Calculated properties

## ZnAuYLa (space group P4mm)
DFT (PBEsol) results
computed band gap: 0.00 eV

## Al$_2$Co$_3$Si (space group P4/mmm), (110)-oriented surface, 7.9 Å film
HSE06 hybrid DFT results
computed band gap: 0.00 eV

## SnPd$_4$Mg$_5$ (space group P4/mmm), (110)-oriented surface, 4.4 Å film
HSE06 hybrid DFT results
computed band gap: 0.00 eV

## SnPd$_3$NiAg (space group R3m)
PBEsol+DMFT results
computed band gap: 0.00 eV

## Ni$_4$TiP$_2$ (space group P4$_2$/mnm)
HSE06 hybrid DFT results
computed band gap: 0.00 eV

## WNbGe$_2$Si$_2$ (space group C2/m), (100)-oriented surface, 16.3 Å film
r2SCAN meta-GGA results
computed band gap: 0.00 eV

## MgIn2 (space group Cm), (010) surface, 5.0 Å film
HSEsol results
computed band gap: 0.00 eV

## AlZnCuPd, (110) film, about 11 Å thick, with In for the outermost Al
r2SCAN meta-GGA results
computed band gap: 0.00 eV